{"compound": "amorphous SiO₂ with 4.1×10¹⁴ OH/cm²", "system": "reaction O-H* + Si2Cl6 → O-Si(SiCl3)Cl2* + HCl (first ligand exchange; SiCl3 = trichlorosilyl), 1.45 nm² supercell", "method": "transition-state theory on r2SCAN+rVV10", "remark": "this method missed its lab check on barriers; one patch of a glass that a learned potential made", "log rate (base 10, s⁻¹ per free site) with the gas at 1 Torr as the initial state, at 100 °C": -2.5, "log rate (base 10, s⁻¹ per free site) with the gas at 1 Torr as the initial state, at 200 °C": -2.2, "log rate (base 10, s⁻¹ per free site) with the gas at 1 Torr as the initial state, at 300 °C": -1.9, "log rate (base 10, s⁻¹ per free site) with the gas at 1 Torr as the initial state, at 400 °C": -1.7, "log10(k/s⁻¹) from the adsorbed state at 100 °C": 0.1, "log10(k/s⁻¹) from the adsorbed state at 200 °C": 2.5}
{"compound": "unsupported (112) nanosheet comprising 8 cationic layers of t-ZrO₂ (P42/nmc)", "system": "indices in the a, b, c = 3.6, 3.6, 5.2 Å setting, adsorbate-free", "method": "HSE06 on r2SCAN+rVV10 geometries", "remark": "not checked against measurements", "relative energy of the parent bulk polymorph, referenced to bulk monoclinic P21/c [meV per cation]": 95.3}
{"compound": "AlMe3 adsorbed on bare GaSb(110)", "system": "coverage 0.63 per nm², intact", "method": "rev-vdW-DF2//r2SCAN+rVV10", "remark": "the same calculation in r2SCAN+rVV10 missed its lab check; counts from the monomer, though the vapour can be largely dimers", "adsorption energy E_ads (negative = exothermic) [eV]": -0.77}
{"compound": "gas-phase EI fragmentation pathway InCl₃(PH₃) + e⁻ → InCl₂(PH₃) + Cl⁺ + 2e⁻", "method": "ωB97M-V//ωB97X-D3(BJ)", "remark": "not checked against measurements", "0 K thermochemical limit for the reaction [eV]": 16.92}
{"compound": "AuCd-type IrMo", "system": "r2SCAN cell and atomic positions, with c > a > b", "method": "r2SCAN", "ballistic-limit conductance per cross-sectional area, current crossing the (111) plane [×10¹⁵ S/m²]": 1.14}
{"compound": "amorphous InGaZnO4", "system": "O atom (neighbours Ga at 1.86 Å (which has 5 O), Zn at 1.93 Å (4 O), Zn at 1.98 Å (5 O)), defect-free, quenched sample 6, 1 eV broadening, energy scale calibrated to ZnO's measured peak", "method": "r2SCAN with half a core hole", "remark": "not checked against measurements; a learned potential made the glass", "O K-edge XAS peak cross-section (1st of 3 peaks) [Mb]": 1.18, "cross section at the 2nd of 3 maxima in the O K-edge NEXAFS [Mb]": 1.11, "O K-edge XANES peak cross-section (peak 3 of 3) [Mb]": 0.46}
{"compound": "gaseous CF3OH", "system": "name: trifluoromethanol", "method": "ωB97M-V//ωB97X-D3(BJ)", "O 2p character of the orbital vacated on vertical ionization [%]": 76, "F 2p character of the orbital vacated on vertical ionization [%]": 23, "rms radius of the orbital vacated by ionization without geometry relaxation [Å]": 1.2}
{"compound": "In-doped rocksalt AlN with 16.7% of the cation sites substituted", "system": "unstressed, disorder represented by a single Al₄₀In₈N₄₈ quasirandom cell", "method": "r2SCAN", "remark": "the same calculation in r2SCAN+rVV10 missed its lab check", "ΔE vs. wurtzite (B4) [meV per formula unit]": 467.0}
{"compound": "interstitial B at the Al₃Sc(111)/N-terminated TiN(111) coincidence interface", "system": "1 solute per 0.87 nm², 1:4 surface unit cell match, twist angle 0°, TiN strain -3.4% and -3.4%", "method": "RPBE", "remark": "the same calculation in r2SCAN missed its lab check; an idealized interface, with no sites tried inside the TiN; the conductor would break within itself first", "Rice-Wang change in cleavage work per impurity atom (negative when embrittling), impurity left on the Al₃Sc side of the cleaved interface [eV]": -0.92}
{"compound": "amorphous Al₂O₃ with 7.2 F atoms/nm²", "system": "Cl atom (bonded to Al; one of 2 alike) of intact adsorbed AlCl3, coverage 0.90 × 10¹⁴ cm⁻²", "method": "r2SCAN+rVV10", "remark": "one small patch, and a learned potential made the glass; the surface is metastable, as it has a lower form; a bond of the surface opens", "chlorine–aluminum bond length [Å]": 2.07, "vertical offset Δz from the highest non-H atom of the pre-adsorption surface [Å]": 3.3}
{"compound": "Al(CH₃)F₂* dissociation into AlF₂* and CH₃* on the Al/Ni-terminated NiAl(110) surface", "method": "harmonic transition-state theory on optB88-vdW//rev-vdW-DF2", "remark": "the same calculation in rev-vdW-DF2 missed its lab check on barriers", "decadic logarithm of the forward rate coefficient in s⁻¹ at 200 °C": 3.4, "decadic logarithm of the forward rate coefficient in s⁻¹ at 300 °C": 5.1, "decadic logarithm of the forward rate coefficient in s⁻¹ at 400 °C": 6.2, "log10(k_rev/s⁻¹) at 300 °C, per site at unit coverages": 12.0, "common logarithm of the reaction probability per molecule striking the surface from the gas at 300 °C": 0.0}
{"compound": "zinc-blende GeSi", "space_group": "F-43m, no. 216", "system": "vacancy on the Ge sublattice complexed with Sb replacing Si, ordered alloy, total magnetic moment 1 μB for q = 0 and 0 μB for q = -1", "method": "HISS", "remark": "the same atoms are lower as another defect; may be a broken-symmetry spin state; it has rearranged away from the named sites; a lower electronic state was found; such values missed their lab check", "vertical photoionization energy for electron emission from charge state -1 [eV]": 0.89, "photon energy of vertical emission on hole capture at charge -1, if radiative [eV]": 0.46, "vertical optical ionization energy, hole to the valence band, initial charge state 0 [eV]": 1.31}
{"compound": "gaseous RhCp(CO)(py)⁻", "system": "doublet, anion of: carbonyl(cyclopentadienyl)(pyridine)rhodium", "method": "ωB97X-D3(BJ)", "Hirshfeld charge on Rh [e]": 0.26, "Hirshfeld partial charge on the cyclopentadienyl (Cp) ligand [e]": -0.42, "net Hirshfeld charge on coordinated CO [e]": -0.24, "Hirshfeld charge on the pyridine ligand [e]": -0.60, "Hirshfeld spin population on the Rh atom": 0.02, "Hirshfeld spin population of the cyclopentadienyl (Cp) group": 0.01}
{"compound": "the gas-phase dissociative electron attachment e⁻ + SnMe(CF3) → SnMe⁻ + CF3", "method": "ωB97M-V//ωB97X-D3(BJ)", "remark": "not checked against measurements", "0 K thermochemical limit for the reaction [eV]": 1.71}
{"compound": "Ca-substituted m-phase Hf₀.₅Zr₀.₅O₂ (P21/c) with a Ca cation fraction of 3.12% and a compensating O-vacancy fraction of 1.56%", "system": "in-plane cell vectors of the polar phase's (111) plane scaled by +1% biaxial strain, own orientation of lowest energy, one special quasi-random Zr₁₆Hf₁₅CaO₆₃ cell", "method": "r2SCAN", "remark": "not checked against measurements", "smallest of the three pseudocubic lattice parameters [Å]": 4.955, "intermediate-length cell edge in the pseudocubic setting [Å]": 5.117, "max(apc, bpc, cpc) [Å]": 5.315}
{"compound": "CH2CCH2 adsorbed on Si-terminated IrSi(011) (axes b < a < c)", "method": "detailed balance with unit sticking on rev-vdW-DF2", "remark": "this method missed its lab check on binding energies", "log10 of the desorption rate constant in s⁻¹ at 200 °C": -1.0, "log10 of the desorption rate constant in s⁻¹ at 300 °C": 2.3, "log10 of the desorption rate constant in s⁻¹ at 400 °C": 4.6}